First-principles data

Ti2Rh3 (space group I4/mmm), (001) face, 14.9 Å film | HSE12 (remark: doubtful: it includes the strain energy of another functional's geometry) | surface energy per unit area 1.67 J/m^2
UNCl (space group P4/nmm), (100) face, 3.8 Å film | HSE06 (remark: doubtful: it includes the strain energy of another functional's geometry) | surface energy per unit area 0.27 J/m^2
Ba3Ti2InO9 (space group P-3m1), neutral Ba monovacancy (site 1 of 2), 30-atom cell | HSE06 | near-Fermi-level density of states (DOS, window half-width ≈ 0.4 eV) 0.104 states/eV per atom | degree of spin polarisation around E_F 84.58 % | total magnetization of the cell 2 μ_B | maximum atom-resolved spin moment 0.859 μ_B
MgAu2Ga (space group P63/mmc), (10-10) face, 7.6 Å film | PET-OMat-S (machine-learned potential) | surface energy per unit area 1.00 J/m^2
Hf2TiS2Se4 (space group P-3m1), vanadium on the Hf site, 1 in 8 | PBEsol+DMFT | maximum dynamically screened moment of a d shell in the paramagnetic state 1.321 μ_B | instantaneous d-shell moment (maximum over sites) 2.086 μ_B
wurtz-stannite Cu2CdSiSe4, As on the Cu site, 1 in 8 | r²SCAN | substitutional energy 2.35 eV
ordered Cd0.8Zn0.2Se0.4Te0.6 (space group R3m), (11-20) face, 8.8 Å film | HSE12 | theoretical smallest direct gap 2.483 eV
CsAuTe2Se (space group C2/c), (010) face, 13.2 Å film | LDA | IP 4.20 eV
IrNi (space group I41/amd), (001) face, 11.2 Å film | r2SCAN+rVV10 | work function 5.46 eV
MnAuCuAl (space group F-43m) | MACE-MPA-0 (machine-learned potential) | minimum optical phonon frequency ω_min at the Γ point (imaginary modes negative) 100.2 cm^-1
NbRhP (space group Pnma), neutral antisite Nb on the Rh sublattice, 24-atom cell | r²SCAN | average nearest-neighbor outward relaxation at the defect site 0.085 Å | maximum atomic displacement in the host lattice 0.143 Å
ordered RhPSe0.5S0.5 (space group P21) | HSE03 | theoretical electronic band gap 1.84 eV